First-principles data

## monoclinic Cu2MgSiSe2S2 [C2]
perturbation theory (r²SCAN) results
electronic permittivity, as AMSET was given it: 6.6

## Na2AgSb [Cmcm]
perturbation theory (r²SCAN) results
electronic permittivity, as AMSET was given it: 10.2

## tetragonal Ag2BeSiTe4 [I-42m]
perturbation theory (r²SCAN) results
electronic permittivity, as AMSET was given it: 9.5

## antifluorite Mg2Ge [Fm-3m]
perturbation theory (r²SCAN) results
electronic permittivity, as AMSET was given it: 12.9

## monoclinic Bi2OF4 [C2/c]
perturbation theory (r²SCAN) results
electronic permittivity, as AMSET was given it: 3.8

## orthorhombic In2Te2S [Imm2]
perturbation theory (r²SCAN) results
electronic permittivity, as AMSET was given it: 7.8

## monoclinic Cd3Te2Se [Cc]
perturbation theory (r²SCAN) results
electronic permittivity, as AMSET was given it: 7.2

## monoclinic BaSn3S4 [Pm]
perturbation theory (r²SCAN) results
electronic permittivity, as AMSET was given it: 9.7